r²SCAN predicts that RbInF₄·2H₂O [C2/c, No. 15] has a distance to the next valence band of 0.02 eV. r²SCAN gives Mg₂RhSn [P6₃/mmc, No. 194] a volume of 19.2 Å³ per atom. r2SCAN+rVV10 gives Al(NH₃)₂Br₃ [C2/m, No. 12] a calculated band gap of 4.11 eV. HSE predicts that BaLaAgTeS₂ [Cmcm, No. 63] has a calculated least direct gap of 1.93 eV, a calculated band gap with spin-orbit coupling of 1.82 eV and a calculated least direct gap with spin-orbit coupling of 1.84 eV. r2SCAN+rVV10 gives C₁₃H₉ClO₂ [P1̄, No. 2] a hole mass (at 25° from [1−10]) of 8.0 m_e, a hole mass (at 18° from [110]) of 10 m_e and a hole mass (at 17° from c) of 18 m_e. r2SCAN+rVV10 gives orthorhombic copper metagermanate a bulk over shear modulus of 1.89, a longitudinal sound speed of 4.55 km/s, a transverse sound speed of 2.54 km/s, a mean sound speed of 2.82 km/s, a Debye temperature of 370 K and a minimum lattice thermal conductivity of 1.0 W/(m K). r²SCAN predicts that CePdAs [P63/mmc] has a permittivity at 633 nm (ε1) of 7.3 and a permittivity at 633 nm (ε2) of 23. r2SCAN+U gives CuMnNp₂O₈ [P1̄, No. 2] an other spins edge below the valence band top of 0.16 eV and an other spins edge above the conduction band bottom of 0.03 eV. r²SCAN predicts that MnFeGe [Pmmn, No. 59] has an elastic constant (C44) of 52.5 GPa, an elastic constant (C55) of 61.5 GPa and an elastic constant (C66) of 89.1 GPa. r²SCAN predicts that Y₄RuIr₃ [I4/mmm, No. 139] has a mean Bader basin volume (Y) of 13.7 Å³, a mean Bader basin volume (Ru) of 23.7 Å³ and a mean Bader basin volume (Ir) of 26.6 Å³. r²SCAN gives Cr₉CoB₆ [I4/m, No. 87] a nearest neighbours (B–B) of 1.80 Å, a nearest neighbours (Co–B) of 2.14 Å and a nearest neighbours (Cr–B) of 2.17 Å. r²SCAN gives NiPt₂ [P3̄m1, No. 164] a net magnetic moment of 0.00 μB per atom. r2SCAN+U gives CuCoCrF6 [P-31c] an electrons per atom (filled shells, F 2p) of 5.7 and a band centre from the valence band top (filled shells, F 2p) of -7.04 eV. r2SCAN+rVV10 gives NaScGeTe₃ [P2₁/m, No. 11] a band centre from the valence band top (filled shells, Te 5s) of -11.00 eV, an electrons per atom (filled shells, Te 5p) of 4.6 and a band centre from the valence band top (filled shells, Te 5p) of -2.48 eV. r²SCAN gives Pd₄Pt₃Ag [C2/m, No. 12] a states at the Fermi level per eV per atom of its element (Pd 4d) of 1.25, a states at the Fermi level per eV per atom of its element (Pt 5d) of 1.51 and a states at the Fermi level per eV per atom of its element (Ag 4d) of 0.18. r²SCAN gives Sr7Ca2Al3O12F3 [P1] a nearest neighbours (Al–O) of 1.76 Å, a nearest neighbours (Ca–O) of 2.32 Å, a nearest neighbours (Ca–F) of 2.42 Å, a nearest neighbours (Sr–O) of 2.42 Å and a nearest neighbours (Sr–F) of 2.45 Å. r²SCAN gives Sc₂W₄Ge₃C₃ [C2/c, No. 15] a plasma frequency of 3.25 eV, a rms Fermi velocity of 3.64 ×10⁵ m/s, a resistivity times mean free path of 18.1 ×10⁻¹⁶ Ω m², a lowest plasma frequency of 2.46 eV, a highest plasma frequency of 3.62 eV and a resistivity times mean free path along best axis of 14.6 ×10⁻¹⁶ Ω m². r²SCAN gives Cu₈SnS₈ [P4̄m2, No. 115] a plasma frequency of 2.78 eV, a rms Fermi velocity of 2.78 ×10⁵ m/s, a resistivity times mean free path of 19.7 ×10⁻¹⁶ Ω m², a lowest plasma frequency of 2.46 eV, a highest plasma frequency of 2.93 eV and a resistivity times mean free path along best axis of 18.2 ×10⁻¹⁶ Ω m². r²SCAN gives Pd₇Zn₃ [C2/m, No. 12] a bulk modulus of 165 GPa. r²SCAN predicts that Ca5PtAg4 [P4/mmm] has an elastic constant (C11) of 72.6 GPa, an elastic constant (C12) of 33.3 GPa, an elastic constant (C13) of 35.5 GPa, an elastic constant (C33) of 63.3 GPa, an elastic constant (C44) of 23.2 GPa and an elastic constant (C66) of 22.7 GPa. r2SCAN+rVV10 gives SrGeSe₂ [C2/c, No. 15] a hole mass (along b) of 0.61 m_e, a hole mass (at 6° from a) of 0.75 m_e and a hole mass (at 6° from the normal to the ab plane) of 3.2 m_e. r2SCAN+rVV10 gives BaPt₂SnBi [P2₁/m, No. 11] an electrons per atom (filled shells, Sn 5p) of 2.9, a band centre from the Fermi level (filled shells, Sn 5p) of -3.13 eV, an electrons per atom (filled shells, Bi 6s) of 1.8, a band centre from the Fermi level (filled shells, Bi 6s) of -11.35 eV, an electrons per atom (filled shells, Bi 6p) of 3.6 and a band centre from the Fermi level (filled shells, Bi 6p) of -3.46 eV. r²SCAN predicts that NdRh2P2 [P4/nmm] has a plasma frequency of 3.43 eV, a rms Fermi velocity of 3.97 ×10⁵ m/s, a resistivity times mean free path of 18.3 ×10⁻¹⁶ Ω m², a lowest plasma frequency of 2.62 eV, a highest plasma frequency of 3.77 eV and a resistivity times mean free path along best axis of 15.7 ×10⁻¹⁶ Ω m². r²SCAN gives strontium closo-dodecaborate (SrB₁₂H₁₂) [P31c, No. 159] a mean electron effective mass of 1.50 electron masses. r²SCAN gives Y2Ru2Zn [Immm] a nearest neighbours (Ru–Ru) of 2.47 Å, a nearest neighbours (Ru–Zn) of 2.63 Å and a nearest neighbours (Y–Ru) of 2.91 Å. r²SCAN predicts that Ca₁₀Si₃O₁₂(SO₄)₃F₂ [P6̄, No. 174] has a distance to the next valence band of 0.22 eV. HSE predicts that CaMgZnF₆ [P3̄1c, No. 163] has a calculated band gap of 8.09 eV. r²SCAN predicts that La₄IrGa₁₂ [Im3̄m, No. 229] has a states at the Fermi level per eV per atom of its element (La 5d) of 0.38, a states at the Fermi level per eV per atom of its element (La 4f) of 0.10, a states at the Fermi level per eV per atom of its element (Ir 5d) of 0.47, a states at the Fermi level per eV per atom of its element (Ga 4s) of 0.057 and a states at the Fermi level per eV per atom of its element (Ga 4p) of 0.24. r2SCAN+rVV10 gives Ba₆AuI₃Br₂ [C2/m, No. 12] an electrons per atom (filled shells, Br 4p) of 5.7 and a band centre from the Fermi level (filled shells, Br 4p) of -6.26 eV. r2SCAN+rVV10 shifted to the HSE06 gap predicts that Rb₄SrBr₆ [R3̄c, No. 167] has a refractive index at 589 nm (across c) of 1.68 and a refractive index at 589 nm (along c) of 1.69. r2SCAN+rVV10 gives Sr₂BiGaSe₅ [Cmc2₁, No. 36] an electron density of states mass of 0.28 m_e, an effective density of conduction states at 300 K of 3.7e+18 per cm³, a distance to the next conduction band of 0.61 eV, a hole mass of 0.75 m_e, a hole density of states mass of 1.2 m_e and an effective density of valence states at 300 K of 3.3e+19 per cm³. r2SCAN shifted to the HSE06 gap gives BaYOsO₆ [P312, No. 149] a calculated onset above band gap of 0.16 eV, an onset of direct absorption at 10 per μm of 1.46 eV, a direct absorption at 589 nm of 0.00 per μm and an efficiency of an ideal solar cell 0.5 μm thick by direct absorption of 15.4 %.